DFT results

orthorhombic Ni3Cu3Sn2 in Pmm2, orthorhombic, +0.5% biaxial strain in the (001) plane
functional: PBEsol
density of states within about 0.2 eV of the Fermi level: 0.546 states/eV per atom
energy relative to the unstrained cell: 0.449 meV/atom
mean in-plane stress, positive in tension: 0.995 GPa

NbTeSe, sheet
functional: PBEsol
density of states within about 0.2 eV of the Fermi level: 1.026 states/eV per atom
mean in-plane Young's modulus of the sheet: 71.34 N/m

orthorhombic PdNiGe2 in Pmn2_1, orthorhombic, -1.6% biaxial strain in the (010) plane
functional: LAK
density of states within about 0.2 eV of the Fermi level: 0.279 states/eV per atom
energy relative to the unstrained cell: 3.637 meV/atom
mean in-plane stress, positive in tension: -2.224 GPa

hexagonal Rh5Ni in P-6m2, hexagonal
functional: LDA
density of states within about 0.2 eV of the Fermi level: 1.738 states/eV per atom

Ti2TaNbW4 in P2/m, +0.75% uniaxial strain along [100]
functional: PBE
density of states within about 0.2 eV of the Fermi level: 1.134 states/eV per atom

rhombohedral CdSnAs2 (cadmium tin diarsenide) in R3m, rhombohedral
functional: PBE+D3(BJ)
density of states within about 0.2 eV of the Fermi level: 0.178 states/eV per atom
mean Fermi velocity: 3.768 10⁵ m/s

monoclinic AuIn4 in C2/m, monoclinic
functional: PBEsol
density of states within about 0.2 eV of the Fermi level: 0.415 states/eV per atom

ordered Hf0.5Zr0.5SeTe, nanosheet
functional: PBEsol
density of states within about 0.2 eV of the Fermi level: 0.227 states/eV per atom

orthorhombic Zr2NbRu3Si3 in Amm2, orthorhombic
functional: PBE
density of states within about 0.2 eV of the Fermi level: 0.601 states/eV per atom

B2 ScRu in Pm-3m, cubic
functional: TPSS
density of states within about 0.2 eV of the Fermi level: 0.877 states/eV per atom
mean Fermi velocity: 5.335 10⁵ m/s

orthorhombic TaMo3 in Cmmm, orthorhombic
functional: LAK
density of states within about 0.2 eV of the Fermi level: 0.441 states/eV per atom
mean Fermi velocity: 6.882 10⁵ m/s

tetragonal CuGeO2 in P4/nmm, tetragonal
functional: LDA
density of states within about 0.2 eV of the Fermi level: 0.279 states/eV per atom